Calculated properties

1. CsFI [#139], (110)-oriented surface, film 9.3 angstroms in thickness: GGA-PBEsol electron affinity (EA) 3.02 eV
2. RhSb₂Sr₆ [#189], (10-10)-oriented surface, film 22.5 angstroms in thickness: HSE calculated bandgap 0.00 eV
3. Al₃Cu₈Ru [#156], neutral Vac_Cu (site 6 of 8), 36-atom host supercell: r²SCAN N(E) within ~0.4 eV of E_F 0.365 states/eV per atom
4. Mg₃ScZn₈ [#156], neutral Mg_Zn (site 2 of 4), 36-atom host supercell: r²SCAN average nearest-neighbor outward relaxation at the defect site 0.052 Å, max. displacement of host atoms 0.075 Å
5. Y2TeSe [P63/mmc], neutral Y interstitial, 32-atom cell: LDA N(E) within ~0.4 eV of E_F 0.514 states/eV per atom
6. RuPt4Pd3 [I4/mmm], (100) surface, 9.7 Å film: HSE calculated bandgap 0.00 eV
7. Au6Ag5Sn, (010) film, about 9 Å thick ({11-20} on the underlying hexagonal axes), with Li for the outermost Ag: LDA N(E) within ~0.2 eV of E_F 0.322 states/eV per atom
8. CoNi₂Pt₃ [#12], (100)-oriented surface, film 6.5 angstroms in thickness: r2SCAN+rVV10 WF 5.03 eV
9. Pd₃Pt₃Y₂ [#47], Ag_Pt (site 3 of 3), 1-in-12 replacement: vdW-DF2 N(E) within ~0.4 eV of E_F 0.567 states/eV per atom
10. LaNRhSi [#129]: r2SCAN+SOC N(E) within ~0.2 eV of E_F 0.331 states/eV per atom
11. Ga3Al19In2Sb24 [P31m], middle pair: r2SCAN+D3(BJ)-ATM pair binding energy (negative = bound) -0.032 eV
12. ilmenite-type zinc metatitanate, Ag_Zn, 1-in-8 replacement: r2SCAN+D3(BJ)-ATM substitutional energy 4.04 eV
13. Bi₂O₆Zn [#162], (10-11)-oriented surface, film 9.7 angstroms in thickness: PBEsol+U calculated bandgap 0.26 eV; vs lab value: bulk Bi2O6Zn (trirutile, P42/mnm): band gap = 1.53 eV
14. Ag2CuSiS4 [I-4], In substituting for Si, 1 in 4: GGA-PBEsol substitutional energy 1.27 eV
15. Al₂B₅N₇ [#5]: HSE E_f -1.09 eV atom⁻¹
16. HfZr3Sb2P2 [P3m1], neutral Zr vacancy (site 1 of 3), 32-atom cell: HSE N(E) within ~0.4 eV of E_F 0.366 states/eV per atom
17. F₅Nb₂ [#229], neutral Vac_Nb, 42-atom host supercell: HSEsol (remark: doubtful: the average over energy may be far from the value at the Fermi level itself, and can even change the other way) N(E) within ~0.4 eV of E_F 0.199 states/eV per atom
18. CuSr [#62]: HSE N(E) within ~0.4 eV of E_F 0.483 states/eV per atom
19. wolframite-type zinc tungstate, Ga_W, 1-in-4 replacement: r2SCAN+rVV10 substitutional energy 8.04 eV
20. Cu₂RhZn₅ [#12], neutral Rh_Zn (next to 4 Cu, 2 Rh and 6 Zn), 32-atom supercell, elemental reference states: r²SCAN (remark: doubtful) formation energy E_f -0.01 eV
21. zinc-blende SiGe [F-43m], Se substituting for Ge, 1 in 27: HSE calculated largest energy gap near the Fermi level 0.365 eV; vs lab value: Si0.5Ge0.5 (alloy, amorphous): optical gap = 1.45 eV (film, hydrogenated a-Si,Ge:H, about 50 at.% Ge, glow discharge, Tauc plot)
22. Ag₃Al₃Co [#160]: r²SCAN calculated bandgap 0.00 eV
23. Cu₃Rh [#139]: r²SCAN cell parameter a 3.686 Å, lattice constant c 7.152 Å
24. orthorhombic CaVO3 [Pnma], (100) surface, 8.0 Å film: PET-OMat-S (machine-learned potential) surface energy γ 0.91 J/m^2
25. KCNS [Pbcm], (010) surface, 6.6 Å film: r²SCAN mean nearest-neighbour distance 1.688 Å, film thickness measured between the outermost atomic centers 5.576 Å, smallest interatomic separation 1.179 Å
26. HITeZr [#160]: r2SCAN+D3(BJ) E_f -1.06 eV atom⁻¹
27. C₂NTaZr₂ [#156], (11-20)-oriented surface, film 8.1 angstroms in thickness: HSE (remark: doubtful: it includes the strain energy of another functional's geometry) surface energy γ 3.14 J/m^2
28. InNa₅O₄ [#59]: GGA-PBEsol E_f -1.41 eV atom⁻¹
29. Al₂FePd [#123], (110)-oriented surface, film 6.2 angstroms in thickness: GGA-PBEsol N(E) within ~0.2 eV of E_F 0.952 states/eV per atom, spin polarization near E_F -50.52 %, highest spin moment of any atom 1.652 μ_B
30. Cu₂O₄Y [#15], As_O, 1-in-16 replacement: r²SCAN (remark: doubtful) total spin moment m_s of the cell 4.994 μ_B
31. ordered PtSe₁.₆Te₀.₄ [#164], neutral Se_Pt (site 1 of 3), 45-atom host supercell: rVV10 N(E) within ~0.4 eV of E_F 0.329 states/eV per atom
32. A15 V3Pd [Pm-3n], Si substituting for Pd, 25% Si: r2SCAN+SOC N(E) within ~0.4 eV of E_F 0.924 states/eV per atom